## Hg2Zn5STe6 (space group R3m)
DFT (r2SCAN) results
remark: without LO-TO splitting
ω_max(Γ): 308 cm-1